Calculated properties

| formula | symmetry | case | theory | result |
|---|---|---|---|---|
| BaAu3Si | I4mm | - | DFT-PBEsol | mean atomic volume 21.8 Å^3/atom |
| orthorhombic HfNb₂O₈Ti | Cmm2 | (0 1 0) surface, d_slab = 10.1 Å | DFT (r2SCAN) | EA 3.95 eV |
| tetragonal CN₂NbTi₂ | I4/mmm | (1 1 0) surface, d_slab = 8.6 Å | r2SCAN+D3(BJ)-ATM | WF 3.08 eV |
| trigonal CGa₆Ta₁₀ | P3̄1m | Ge on the Ga site (Ge(Ga)), substituted fraction x = 1/12 | MACE-MPA-0 (machine-learned potential) | ΔE_sub -0.27 eV |
| rhombohedral Te₂Ti | R3̄m | sheet, 2L | r2SCAN+D3(BJ) | cleavage energy Ecl 0.40 J/m2 |
| cubic As₄Pa₃ | I4̄3d | - | rMS-RPBEl | DOS near EF (about ±0.4 eV) 1.558 states/eV per atom |
| trigonal CaCuSn | P31m | neutral Ca self-interstitial (Caᵢ), 27-site supercell | DFT (r2SCAN) | DOS near EF (about ±0.4 eV) 0.416 states/eV per atom |
| tetragonal BiInMg₁₄ | P4/mmm | - | DFT-PBEsol | DOS near EF (about ±0.4 eV) 0.414 states/eV per atom |
| tetragonal CuLa₃ | P4/mmm | (1 1 0) surface, d_slab = 12.8 Å | DFT (r2SCAN) | average nearest-neighbor distance 3.105 Å; film thickness (nucleus to nucleus) 10.54 Å; smallest interatomic separation 2.962 Å |
| trigonal Cd₂Hg₃Se₆Zn | P3m1 | neutral Se antisite on the Hg site (Se(Hg)) (site 3 of 3), 36-site supercell | DFT (r2SCAN) | mean radial displacement of the defect's first coordination shell (positive outward) 0.020 Å; largest displacement magnitude among host-lattice atoms 0.560 Å |
| trigonal IrSn | P3̄m1 | Be on the Ir site (Be(Ir)), substituted fraction x = 1/18 | hybrid DFT (HSE06) | DOS near EF (about ±0.4 eV) 0.319 states/eV per atom |
| Hf4SiC2 | P21/m | neutral Hf vacancy (3-fold site), 28-atom cell | r2SCAN-L | DOS near EF (about ±0.4 eV) 0.430 states/eV per atom |